{"formula": "surface-bound TaI₄ on aluminum-terminated Al₃Ta(110)", "xc": "detailed balance with unit sticking on rev-vdW-DF2", "remark": "this method missed its lab check on binding energies", "common logarithm of the desorption rate coefficient k_des in s⁻¹ at 200 °C": -19.4, "common logarithm of the desorption rate coefficient k_des in s⁻¹ at 300 °C": -12.9, "common logarithm of the desorption rate coefficient k_des in s⁻¹ at 400 °C": -8.4}
{"formula": "adsorbed cyclo[C(CH₂CH₃)(SiH₃)CHCHCHCH] on the Ni-terminated δ-Ni₂Si(100) surface (axes b < a < c)", "xc": "detailed balance with unit sticking on RPBE//rev-vdW-DF2", "remark": "the same calculation in rev-vdW-DF2 missed its lab check on binding energies", "common logarithm of the desorption rate coefficient k_des in s⁻¹ at 200 °C": 4.6, "common logarithm of the desorption rate coefficient k_des in s⁻¹ at 300 °C": 7.3, "common logarithm of the desorption rate coefficient k_des in s⁻¹ at 400 °C": 9.1}
{"formula": "surface-bound SiCl₃F on silicon-terminated Mo₃Si(110)", "xc": "detailed balance with unit sticking on optB88-vdW//rev-vdW-DF2", "remark": "the same calculation in rev-vdW-DF2 missed its lab check on binding energies", "common logarithm of the desorption rate coefficient k_des in s⁻¹ at 200 °C": 11.2, "common logarithm of the desorption rate coefficient k_des in s⁻¹ at 300 °C": 11.9, "common logarithm of the desorption rate coefficient k_des in s⁻¹ at 400 °C": 12.4}
{"formula": "CHCOH_ads on ruthenium (0001)", "xc": "detailed balance with unit sticking on rev-vdW-DF2", "remark": "this method missed its lab check on binding energies", "common logarithm of the desorption rate coefficient k_des in s⁻¹ at 200 °C": -20.5, "common logarithm of the desorption rate coefficient k_des in s⁻¹ at 300 °C": -13.8, "common logarithm of the desorption rate coefficient k_des in s⁻¹ at 400 °C": -9.2}
{"formula": "CH₃CHCH₂ adsorbed on the Al-terminated θ-CuAl₂(001) surface", "xc": "detailed balance with unit sticking on optB88-vdW//rev-vdW-DF2", "remark": "the same calculation in rev-vdW-DF2 missed its lab check on binding energies", "common logarithm of the desorption rate coefficient k_des in s⁻¹ at 200 °C": 5.7, "common logarithm of the desorption rate coefficient k_des in s⁻¹ at 300 °C": 7.7, "common logarithm of the desorption rate coefficient k_des in s⁻¹ at 400 °C": 9.1}
{"formula": "AlF₃ on the Al/Ni-terminated (110) surface of NiAl", "xc": "detailed balance with unit sticking on r2SCAN+rVV10//rev-vdW-DF2", "remark": "the same calculation in rev-vdW-DF2 missed its lab check on binding energies", "common logarithm of the desorption rate coefficient k_des in s⁻¹ at 200 °C": -5.9, "common logarithm of the desorption rate coefficient k_des in s⁻¹ at 300 °C": -2.0, "common logarithm of the desorption rate coefficient k_des in s⁻¹ at 400 °C": 0.8}
{"formula": "H2 adsorbed on Mo(110)", "xc": "detailed balance with unit sticking on RPBE//rev-vdW-DF2", "remark": "the same calculation in rev-vdW-DF2 missed its lab check on binding energies", "common logarithm of the desorption rate coefficient k_des in s⁻¹ at 200 °C": 12.6, "common logarithm of the desorption rate coefficient k_des in s⁻¹ at 300 °C": 12.9, "common logarithm of the desorption rate coefficient k_des in s⁻¹ at 400 °C": 13.0}
{"formula": "AlClI₂ on the Al/Co-terminated (110) surface of CoAl", "xc": "detailed balance with unit sticking on optB88-vdW//rev-vdW-DF2", "remark": "the same calculation in rev-vdW-DF2 missed its lab check on binding energies; an adsorbate has partly split; some starts fell apart, so it may be short-lived", "common logarithm of the desorption rate coefficient k_des in s⁻¹ at 200 °C": -17.0, "common logarithm of the desorption rate coefficient k_des in s⁻¹ at 300 °C": -11.0, "common logarithm of the desorption rate coefficient k_des in s⁻¹ at 400 °C": -6.8}
{"formula": "adsorbed MoO₂Cl₂ on β-phase Mo₂N(001) with a mixed Mo–N termination", "xc": "detailed balance with unit sticking on r2SCAN+rVV10//rev-vdW-DF2", "remark": "the same calculation in rev-vdW-DF2 missed its lab check on binding energies", "common logarithm of the desorption rate coefficient k_des in s⁻¹ at 200 °C": -44.6, "common logarithm of the desorption rate coefficient k_des in s⁻¹ at 300 °C": -33.5, "common logarithm of the desorption rate coefficient k_des in s⁻¹ at 400 °C": -25.8}
{"formula": "CH₃CCH/IrSi(011), Si-terminated, axes b < a < c", "xc": "detailed balance with unit sticking on optB88-vdW//rev-vdW-DF2", "remark": "the same calculation in rev-vdW-DF2 missed its lab check on binding energies", "common logarithm of the desorption rate coefficient k_des in s⁻¹ at 200 °C": -2.4, "common logarithm of the desorption rate coefficient k_des in s⁻¹ at 300 °C": 1.1, "common logarithm of the desorption rate coefficient k_des in s⁻¹ at 400 °C": 3.6}
{"formula": "SiF₃CH₃_ads on iridium (111)", "xc": "detailed balance with unit sticking on rev-vdW-DF2", "remark": "this method missed its lab check on binding energies", "common logarithm of the desorption rate coefficient k_des in s⁻¹ at 200 °C": 12.7, "common logarithm of the desorption rate coefficient k_des in s⁻¹ at 300 °C": 13.1, "common logarithm of the desorption rate coefficient k_des in s⁻¹ at 400 °C": 13.3}
{"formula": "RhCl(CO)2 adsorbed on Al/Rh-terminated RhAl(110)", "xc": "detailed balance with unit sticking on rev-vdW-DF2", "remark": "this method missed its lab check on binding energies; some starts fell apart, so it may be short-lived", "common logarithm of the desorption rate coefficient k_des in s⁻¹ at 200 °C": -16.7, "common logarithm of the desorption rate coefficient k_des in s⁻¹ at 300 °C": -10.6, "common logarithm of the desorption rate coefficient k_des in s⁻¹ at 400 °C": -6.4}
{"formula": "Si-terminated HfSi(210) (lattice constants b < c < a) with adsorbed SiHBr₃", "xc": "detailed balance with unit sticking on optB88-vdW//rev-vdW-DF2", "remark": "the same calculation in rev-vdW-DF2 missed its lab check on binding energies; some starts fell apart, so it may be short-lived", "common logarithm of the desorption rate coefficient k_des in s⁻¹ at 200 °C": -4.5, "common logarithm of the desorption rate coefficient k_des in s⁻¹ at 300 °C": -0.8, "common logarithm of the desorption rate coefficient k_des in s⁻¹ at 400 °C": 1.7}
{"formula": "RhCp(CO)2 adsorbed on Rh(211)", "xc": "detailed balance with unit sticking on optB88-vdW//rev-vdW-DF2", "remark": "the same calculation in rev-vdW-DF2 missed its lab check on binding energies; a bond is so stretched that an adsorbate may be little more than its pieces", "common logarithm of the desorption rate coefficient k_des in s⁻¹ at 200 °C": -31.0, "common logarithm of the desorption rate coefficient k_des in s⁻¹ at 300 °C": -22.3, "common logarithm of the desorption rate coefficient k_des in s⁻¹ at 400 °C": -16.3}
{"formula": "WI₃_ads on tungsten (110)", "xc": "detailed balance with unit sticking on rev-vdW-DF2", "remark": "this method missed its lab check on binding energies; a bond is so stretched that an adsorbate may be little more than its pieces; some starts fell apart, so it may be short-lived", "common logarithm of the desorption rate coefficient k_des in s⁻¹ at 200 °C": -59.4, "common logarithm of the desorption rate coefficient k_des in s⁻¹ at 300 °C": -45.9, "common logarithm of the desorption rate coefficient k_des in s⁻¹ at 400 °C": -36.3}
{"formula": "SiClF3 adsorbed on Ru/Si-terminated CsCl-type RuSi(110)", "xc": "detailed balance with unit sticking on rev-vdW-DF2", "remark": "this method missed its lab check on binding energies", "common logarithm of the desorption rate coefficient k_des in s⁻¹ at 200 °C": 13.4, "common logarithm of the desorption rate coefficient k_des in s⁻¹ at 300 °C": 13.7, "common logarithm of the desorption rate coefficient k_des in s⁻¹ at 400 °C": 13.8}
{"formula": "SiF₄ on the Co/Si-terminated (110) surface of CoSi₂", "xc": "detailed balance with unit sticking on r2SCAN+rVV10//rev-vdW-DF2", "remark": "the same calculation in rev-vdW-DF2 missed its lab check on binding energies", "common logarithm of the desorption rate coefficient k_des in s⁻¹ at 200 °C": 12.1, "common logarithm of the desorption rate coefficient k_des in s⁻¹ at 300 °C": 12.4, "common logarithm of the desorption rate coefficient k_des in s⁻¹ at 400 °C": 12.7}
{"formula": "SiH3CH3 adsorbed on Ni/Si-terminated NiSi(010) (axes b < a < c)", "xc": "detailed balance with unit sticking on optB88-vdW//rev-vdW-DF2", "remark": "the same calculation in rev-vdW-DF2 missed its lab check on binding energies", "common logarithm of the desorption rate coefficient k_des in s⁻¹ at 200 °C": 8.5, "common logarithm of the desorption rate coefficient k_des in s⁻¹ at 300 °C": 9.9, "common logarithm of the desorption rate coefficient k_des in s⁻¹ at 400 °C": 10.8}
{"formula": "adsorbed TaCl₄ on ε-TaN(101̄1) (N termination)", "xc": "detailed balance with unit sticking on r2SCAN+rVV10//rev-vdW-DF2", "remark": "the same calculation in rev-vdW-DF2 missed its lab check on binding energies", "common logarithm of the desorption rate coefficient k_des in s⁻¹ at 200 °C": -38.2, "common logarithm of the desorption rate coefficient k_des in s⁻¹ at 300 °C": -28.4, "common logarithm of the desorption rate coefficient k_des in s⁻¹ at 400 °C": -21.5}
{"formula": "CH3C(O)CHCCH2 adsorbed on Al/Sc-terminated Al3Sc(111)", "xc": "detailed balance with unit sticking on r2SCAN+rVV10//rev-vdW-DF2", "remark": "the same calculation in rev-vdW-DF2 missed its lab check on binding energies", "common logarithm of the desorption rate coefficient k_des in s⁻¹ at 200 °C": -17.1, "common logarithm of the desorption rate coefficient k_des in s⁻¹ at 300 °C": -10.8, "common logarithm of the desorption rate coefficient k_des in s⁻¹ at 400 °C": -6.3}
{"formula": "Al(N(CH₃)₂)3 on Al-terminated RuAl(100)", "xc": "detailed balance with unit sticking on optB88-vdW//rev-vdW-DF2", "remark": "the same calculation in rev-vdW-DF2 missed its lab check on binding energies", "common logarithm of the desorption rate coefficient k_des in s⁻¹ at 200 °C": -11.9, "common logarithm of the desorption rate coefficient k_des in s⁻¹ at 300 °C": -6.4, "common logarithm of the desorption rate coefficient k_des in s⁻¹ at 400 °C": -2.5}
{"formula": "Zn atom adsorbed on the Ni(111) surface", "xc": "detailed balance with unit sticking on RPBE//rev-vdW-DF2", "remark": "the same calculation in rev-vdW-DF2 missed its lab check on binding energies", "common logarithm of the desorption rate coefficient k_des in s⁻¹ at 200 °C": 2.9, "common logarithm of the desorption rate coefficient k_des in s⁻¹ at 300 °C": 4.8, "common logarithm of the desorption rate coefficient k_des in s⁻¹ at 400 °C": 6.1}
{"formula": "CH₃CH₂CH₂CH₃_ads on cobalt (0001)", "xc": "detailed balance with unit sticking on optB88-vdW//rev-vdW-DF2", "remark": "the same calculation in rev-vdW-DF2 missed its lab check on binding energies", "common logarithm of the desorption rate coefficient k_des in s⁻¹ at 200 °C": 10.0, "common logarithm of the desorption rate coefficient k_des in s⁻¹ at 300 °C": 10.9, "common logarithm of the desorption rate coefficient k_des in s⁻¹ at 400 °C": 11.5}
{"formula": "atomic I adsorbed on Si-terminated C49-TiSi2(021) (axes a < c < b)", "xc": "detailed balance with unit sticking on optB88-vdW//rev-vdW-DF2", "remark": "the same calculation in rev-vdW-DF2 missed its lab check on binding energies", "common logarithm of the desorption rate coefficient k_des in s⁻¹ at 200 °C": -15.0, "common logarithm of the desorption rate coefficient k_des in s⁻¹ at 300 °C": -9.9, "common logarithm of the desorption rate coefficient k_des in s⁻¹ at 400 °C": -6.4}
{"formula": "HF on the Al/Ir-terminated (110) surface of IrAl", "xc": "detailed balance with unit sticking on rev-vdW-DF2", "remark": "this method missed its lab check on binding energies", "common logarithm of the desorption rate coefficient k_des in s⁻¹ at 200 °C": 11.8, "common logarithm of the desorption rate coefficient k_des in s⁻¹ at 300 °C": 12.3, "common logarithm of the desorption rate coefficient k_des in s⁻¹ at 400 °C": 12.6}
{"formula": "CH3CH(CH3)OH adsorbed on Al-terminated Al3Ti(110)", "xc": "detailed balance with unit sticking on rev-vdW-DF2", "remark": "this method missed its lab check on binding energies", "common logarithm of the desorption rate coefficient k_des in s⁻¹ at 200 °C": 8.3, "common logarithm of the desorption rate coefficient k_des in s⁻¹ at 300 °C": 9.7, "common logarithm of the desorption rate coefficient k_des in s⁻¹ at 400 °C": 10.6}
{"formula": "Zn(iPr-amd)(C2H5) adsorbed on Cu(111)", "case": "iPr-amd: N,N'-diisopropylacetamidinate", "xc": "detailed balance with unit sticking on optB88-vdW//rev-vdW-DF2", "remark": "the same calculation in rev-vdW-DF2 missed its lab check on binding energies; some starts fell apart, so it may be short-lived", "common logarithm of the desorption rate coefficient k_des in s⁻¹ at 200 °C": 2.6, "common logarithm of the desorption rate coefficient k_des in s⁻¹ at 300 °C": 5.6, "common logarithm of the desorption rate coefficient k_des in s⁻¹ at 400 °C": 7.7}
{"formula": "CH3NC(CH3)NCH2 adsorbed on Sc/Si-terminated ScSi(010) (axes c < a < b)", "xc": "detailed balance with unit sticking on rev-vdW-DF2", "remark": "this method missed its lab check on binding energies; the program warned about an electronic state", "common logarithm of the desorption rate coefficient k_des in s⁻¹ at 200 °C": -16.1, "common logarithm of the desorption rate coefficient k_des in s⁻¹ at 300 °C": -10.0, "common logarithm of the desorption rate coefficient k_des in s⁻¹ at 400 °C": -5.8}
{"formula": "PtF₆/PtSi(011), Si-terminated, axes b < a < c", "xc": "detailed balance with unit sticking on r2SCAN+rVV10//rev-vdW-DF2", "remark": "the same calculation in rev-vdW-DF2 missed its lab check on binding energies; some starts fell apart, so it may be short-lived", "common logarithm of the desorption rate coefficient k_des in s⁻¹ at 200 °C": -59.9, "common logarithm of the desorption rate coefficient k_des in s⁻¹ at 300 °C": -46.6, "common logarithm of the desorption rate coefficient k_des in s⁻¹ at 400 °C": -37.3}
{"formula": "CH3C(CH2)CH3 adsorbed on Al-terminated γ-TiAl(110)", "xc": "detailed balance with unit sticking on optB88-vdW//rev-vdW-DF2", "remark": "the same calculation in rev-vdW-DF2 missed its lab check on binding energies", "common logarithm of the desorption rate coefficient k_des in s⁻¹ at 200 °C": 10.3, "common logarithm of the desorption rate coefficient k_des in s⁻¹ at 300 °C": 11.2, "common logarithm of the desorption rate coefficient k_des in s⁻¹ at 400 °C": 11.8}
{"formula": "TaBr4 adsorbed on Si-terminated TaSi2(10-12)", "xc": "detailed balance with unit sticking on RPBE//rev-vdW-DF2", "remark": "the same calculation in rev-vdW-DF2 missed its lab check on binding energies", "common logarithm of the desorption rate coefficient k_des in s⁻¹ at 200 °C": 4.3, "common logarithm of the desorption rate coefficient k_des in s⁻¹ at 300 °C": 6.7, "common logarithm of the desorption rate coefficient k_des in s⁻¹ at 400 °C": 8.3}
{"formula": "MoH2Cp2 adsorbed on Si-terminated hexagonal MoSi2(10-11)", "xc": "detailed balance with unit sticking on optB88-vdW//rev-vdW-DF2", "remark": "the same calculation in rev-vdW-DF2 missed its lab check on binding energies", "common logarithm of the desorption rate coefficient k_des in s⁻¹ at 200 °C": 3.4, "common logarithm of the desorption rate coefficient k_des in s⁻¹ at 300 °C": 5.8, "common logarithm of the desorption rate coefficient k_des in s⁻¹ at 400 °C": 7.4}